Simulation summary

RPBE//r²SCAN+rVV10 gives the reaction ZrH* + F* + SiH4(g) → ZrH2* + SiH3F(g) at the added Zr atom (originally bonded to 6 F) on β-ZrF4(100) + 1 ZrF4 unit (A = 1.54 nm² per surface cell) (remark: not checked against measurements) a reaction energy ΔE for taking up the ligand of 1.25 eV.